Computed values

Within r2SCAN+rVV10, tetragonal LaCaTe₂ [No. 123] is found to have a K_0 of 52 GPa.
Within DFT (r2SCAN), W3B2C2 [P-6m2] is found to have a K_0 of 378 GPa.
Within DFT (r2SCAN), Sr2Bi [P4/nmm] is found to have a K_0 of 27 GPa.
Within DFT (r2SCAN), tetragonal Ag₂Ir₄Sc₅Na [No. 123] is found to have a K_0 of 96 GPa.
SrRu3O6 [C2/m] was studied in DFT (r2SCAN), where its K_0 equals 103 GPa.
Within r2SCAN+rVV10, cubic ordered Mg₀.₂₅Zn₀.₇₅S [No. 215] is found to have a K_0 of 75 GPa.
tetragonal AlIn₂Li₃Te₆ [No. 122] was studied in r2SCAN+rVV10, where its K_0 equals 29 GPa.
Mg3Sc4O6N2 [I4/mmm] was studied in DFT (r2SCAN), where its K_0 equals 179 GPa.